Simulation summary

| Crystal | Symmetry | Functional | Result |
|---|---|---|---|
| ZrRh₂IrB | P4/mmm | r2SCAN meta-GGA | mean Bader atomic volume of zirconium 12.7 Å³; mean Bader atomic volume of rhodium 16.4 Å³; mean Bader atomic volume of iridium 18.9 Å³; mean Bader atomic volume of boron 5.8 Å³ |
| Zr₆CS₃ | P2₁/c | r2SCAN meta-GGA | mean Bader atomic volume of zirconium 16.5 Å³; mean Bader atomic volume of carbon 14.8 Å³; mean Bader atomic volume of sulfur 20.9 Å³ |
| Ba5(PO4)3Cl | P63/m | r2SCAN meta-GGA | mean Bader atomic volume of barium 24.0 Å³; mean Bader atomic volume of phosphorus 2.9 Å³; mean Bader atomic volume of oxygen 16.3 Å³; mean Bader atomic volume of chlorine 28.3 Å³ |
| Y3C2Bi | P63/mmc | r2SCAN meta-GGA | mean Bader atomic volume of yttrium 15.4 Å³; mean Bader atomic volume of carbon 20.4 Å³; mean Bader atomic volume of bismuth 39.4 Å³ |
| Ba₄Ag₂In | R3̄m | r2SCAN meta-GGA | mean Bader atomic volume of barium 35.5 Å³; mean Bader atomic volume of silver 48.4 Å³; mean Bader atomic volume of indium 44.8 Å³ |
| SrCa₇Co₆Fe₂O₂₄ | Amm2 | r2SCAN+U | mean Bader atomic volume of strontium 14.5 Å³; mean Bader atomic volume of calcium 11.3 Å³; mean Bader atomic volume of cobalt 6.9 Å³; mean Bader atomic volume of iron 6.4 Å³; mean Bader atomic volume of oxygen 11.7 Å³ |
| MgMoB₄ | Immm | r2SCAN meta-GGA | mean Bader atomic volume of magnesium 4.5 Å³; mean Bader atomic volume of molybdenum 12.7 Å³; mean Bader atomic volume of boron 8.9 Å³ |
| CoNb₂S₄ | Pnnm | r2SCAN meta-GGA | mean Bader atomic volume of cobalt 10.2 Å³; mean Bader atomic volume of niobium 13.2 Å³; mean Bader atomic volume of sulfur 20.1 Å³ |
| MoRh3Zn2 | P4/mmm | r2SCAN meta-GGA | mean Bader atomic volume of molybdenum 13.3 Å³; mean Bader atomic volume of rhodium 16.0 Å³; mean Bader atomic volume of zinc 10.6 Å³ |
| Gd₄B₄O₁₁F₂ | C2/c | r2SCAN meta-GGA | mean Bader atomic volume of gadolinium 13.8 Å³; mean Bader atomic volume of boron 1.3 Å³; mean Bader atomic volume of oxygen 12.0 Å³; mean Bader atomic volume of fluorine 12.2 Å³ |
| LaRu₂B₂ | Fddd | r2SCAN meta-GGA | mean Bader atomic volume of lanthanum 20.5 Å³; mean Bader atomic volume of ruthenium 17.6 Å³; mean Bader atomic volume of boron 10.0 Å³ |
| Ce₈C₃O₄N | R3̄m | r2SCAN meta-GGA | mean Bader atomic volume of cerium 18.9 Å³; mean Bader atomic volume of carbon 16.7 Å³; mean Bader atomic volume of oxygen 13.1 Å³; mean Bader atomic volume of nitrogen 14.8 Å³ |
| Y₃Rh₄Zn₄ | Immm | r2SCAN meta-GGA | mean Bader atomic volume of yttrium 15.2 Å³; mean Bader atomic volume of rhodium 23.4 Å³; mean Bader atomic volume of zinc 14.8 Å³ |
| AgPuF5 | C2/c | r2SCAN+U | mean Bader atomic volume of silver 18.6 Å³; mean Bader atomic volume of plutonium 16.1 Å³; mean Bader atomic volume of fluorine 13.2 Å³ |
| YPd₂Ag | P4/mmm | r2SCAN meta-GGA | mean Bader atomic volume of yttrium 13.6 Å³; mean Bader atomic volume of palladium 19.8 Å³; mean Bader atomic volume of silver 18.4 Å³ |
| Fr2NaAcBr6 | Fm-3m | r2SCAN+rVV10 | mean Bader atomic volume of francium 48.1 Å³; mean Bader atomic volume of sodium 8.8 Å³; mean Bader atomic volume of actinium 24.5 Å³; mean Bader atomic volume of bromine 44.0 Å³ |
| Cr₂FeN | Cmcm | r2SCAN meta-GGA | mean Bader atomic volume of chromium 10.3 Å³; mean Bader atomic volume of iron 13.8 Å³; mean Bader atomic volume of nitrogen 8.8 Å³ |
| Ti₂RhPd₂ | Cmcm | r2SCAN meta-GGA | mean Bader atomic volume of titanium 9.5 Å³; mean Bader atomic volume of rhodium 20.6 Å³; mean Bader atomic volume of palladium 17.8 Å³ |
| LaFe₂Ga | Pmma | r2SCAN meta-GGA | mean Bader atomic volume of lanthanum 23.1 Å³; mean Bader atomic volume of iron 14.5 Å³; mean Bader atomic volume of gallium 23.2 Å³ |
| La₅AgGa₂ | I4/mcm | r2SCAN meta-GGA | mean Bader atomic volume of lanthanum 29.4 Å³; mean Bader atomic volume of silver 36.9 Å³; mean Bader atomic volume of gallium 29.8 Å³ |
| Pd(AsF₆)Cl | P1 | r2SCAN+rVV10 | mean Bader atomic volume of palladium 17.5 Å³; mean Bader atomic volume of arsenic 5.1 Å³; mean Bader atomic volume of chlorine 24.1 Å³; mean Bader atomic volume of fluorine 13.1 Å³ |
| K₂S₅ | P2₁2₁2₁ | r2SCAN+rVV10 | mean Bader atomic volume of potassium 20.8 Å³; mean Bader atomic volume of sulfur 27.2 Å³ |
| Sc₆RuIn₅ | Cmmm | r2SCAN meta-GGA | mean Bader atomic volume of scandium 12.5 Å³; mean Bader atomic volume of ruthenium 30.3 Å³; mean Bader atomic volume of indium 29.7 Å³ |
| Pd₈BiTe₂ | C2/m | r2SCAN meta-GGA | mean Bader atomic volume of palladium 16.7 Å³; mean Bader atomic volume of bismuth 19.1 Å³; mean Bader atomic volume of tellurium 20.6 Å³ |
| ZrPN₃ | C2/c | r2SCAN meta-GGA | mean Bader atomic volume of zirconium 10.6 Å³; mean Bader atomic volume of phosphorus 3.5 Å³; mean Bader atomic volume of nitrogen 13.7 Å³ |
| Ti₂NiPd | Pmm2 | r2SCAN meta-GGA | mean Bader atomic volume of titanium 10.5 Å³; mean Bader atomic volume of nickel 16.9 Å³; mean Bader atomic volume of palladium 19.8 Å³ |
| Ba₂ZnGe₃ | P6₃/mmc | r2SCAN meta-GGA | mean Bader atomic volume of barium 28.4 Å³; mean Bader atomic volume of zinc 20.6 Å³; mean Bader atomic volume of germanium 29.7 Å³ |
| C₁₇H₁₀Br₂F₂N₆ | P2₁/m | r2SCAN+rVV10 | mean Bader atomic volume of carbon 9.8 Å³; mean Bader atomic volume of hydrogen 6.0 Å³; mean Bader atomic volume of nitrogen 12.4 Å³; mean Bader atomic volume of bromine 39.0 Å³; mean Bader atomic volume of fluorine 14.3 Å³ |
| K₄Na₂Fe(HF₂)₃F₆ | P2 | r2SCAN+U | mean Bader atomic volume of potassium 19.2 Å³; mean Bader atomic volume of sodium 7.5 Å³; mean Bader atomic volume of iron 7.1 Å³; mean Bader atomic volume of hydrogen 0.8 Å³; mean Bader atomic volume of fluorine 15.6 Å³ |
| Ag₈SiS₆ | Pna2₁ | r2SCAN meta-GGA | mean Bader atomic volume of silver 19.2 Å³; mean Bader atomic volume of silicon 5.8 Å³; mean Bader atomic volume of sulfur 23.1 Å³ |
| ε-Cu₃Sb | - | r2SCAN meta-GGA | mean Bader atomic volume of copper 12.4 Å³; mean Bader atomic volume of antimony 21.1 Å³ |
| C5H5NO5S | P212121 | r2SCAN+rVV10 | mean Bader atomic volume of carbon 7.2 Å³; mean Bader atomic volume of hydrogen 5.5 Å³; mean Bader atomic volume of oxygen 16.8 Å³; mean Bader atomic volume of nitrogen 12.8 Å³; mean Bader atomic volume of sulfur 4.1 Å³ |